First-principles data

compound, symmetry, system, method, remark, result, measured
Fe-Ni-Cu compound Fe5Ni6Cu, Cmmm, -, DFT-r2SCAN, -, net moment 1.6 μB/atom, -
SiC, P3m1, "selenium-on-carbon substitution (site 5 of 5), 1 in 20", DFT-HSE06, doubtful: it includes the strain energy of another functional's geometry, substitution energy 4.0 eV, -
NbMoPt14, P4/mmm, "neutral Pt vacancy (site 1 of 5), 32-atom cell", DFT-r2SCAN, -, density of states within about 0.4 eV of the Fermi level 0.904 states/eV per atom, -
orthorhombic Cu2GeSe3, -, "gold-on-germanium substitution, 1 in 5", DFT-HSE06, -, substitution energy 1.9 eV, -
Cs2ThI6 (cesium thorium iodide), P-3m1, "(0001) face, 13.7 Å film", DFT-HSE06, -, electron affinity 2.4 eV, -
α-CsReO4, I4_1/amd, "(001) face, 11.0 Å film", DFT-PBEsol, -, electron affinity 3.2 eV, -
Mg-La-Sc-Pd compound MgLaSc2Pd4, R-3m, "hafnium-on-scandium substitution, 1 in 8", PET-OMAD-S (machine-learned potential), -, substitution energy 0.5 eV, -
CsRb2IrO4 (cesium rubidium iridium oxide), I-4m2, "neutral interstitial oxygen, 32-atom cell", N12, -, net spin moment of the cell 8 μB; largest spin moment on one atom 0.903 μB, -
Mo-Ir compound MoIr2, Pnma, "(100) face, 4.8 Å film", HSEsol, -, density of states within about 0.2 eV of the Fermi level 0.674 states/eV per atom, -
Nb3As2P, Imm2, "(010) surface, 10.2 Å film", DFT-PBEsol, -, surface energy 2.8 J/m2, -
Y4SiSeS2, P2/m, "neutral sulfur vacancy (site 1 of 2), 32-atom cell", DFT-HSE06, -, density of states within about 0.4 eV of the Fermi level 0.299 states/eV per atom, -
ZrSnS2Te2, Pm, -, HSEsol, -, computed band gap 0.0 eV, -
Ca3AlO, Pm-3m, "Ta substituting for Ca, 1 in 24", DFT (LDA), doubtful: it includes the strain energy of another functional's geometry, substitution energy 2.4 eV, -
Mg2Mn2TeSe3, Fmm2, -, evGW0@r2SCAN, not the ground state, computed band gap 2.6 eV, -
V-phase Sc2AlSi2, -, -, AM05, doubtful: it includes the strain energy of another functional's geometry, energy of formation -0.8 eV/atom, -
LaSc3Al8, P3m1, -, r2SCAN+SOC, -, density of states within about 0.4 eV of the Fermi level 0.538 states/eV per atom, -
Ti2Co3Al3, P4mm, "neutral Al vacancy (12-fold site), 32-atom cell", r2SCAN-L, -, density of states within about 0.4 eV of the Fermi level 0.690 states/eV per atom, -
Ir2Si (iridium silicide), Pnma, "(100) face, 13.1 Å film", TM, -, density of states within about 0.2 eV of the Fermi level 0.603 states/eV per atom, -
CaAg2AlS4, I-42m, "neutral Al vacancy, 32-atom cell, from the pure elements", DFT-r2SCAN, -, defect formation energy 5.8 eV, -
In2SbBi, I-42d, "neutral indium vacancy, 32-atom cell", TPSS, -, computed gap between filled and empty levels 0.000 eV, -
MgAu5Bi, P4/mmm, "neutral Au-on-Bi antisite, 28-atom cell", DFT-r2SCAN, -, density of states within about 0.4 eV of the Fermi level 0.343 states/eV per atom, -
Ga4AlAs5, I-4, "(100) surface, 18.0 Å film", DFT-r2SCAN, -, computed band gap 1.0 eV, "Al0.2Ga0.8As (alloy, F-43m): band gap 1.76 eV (film, low temperature, -400 mV bias, photocurrent onset)"
YRh2As2 (yttrium rhodium arsenide), P4/nmm, "(100) face, 6.2 Å film", DFT-PBEsol, -, surface energy 1.3 J/m2, -
CeAgSi2 (cerium silver silicide), Cmcm, "(001) face, 8.3 Å film", DFT-PBEsol, -, work function 3.9 eV, -